Computed values

[MACE-MPA-0 (machine-learned potential)] S5 Se1 Sn7 Te1 (space group #160): cell volume per atom = 26.5 Å³/atom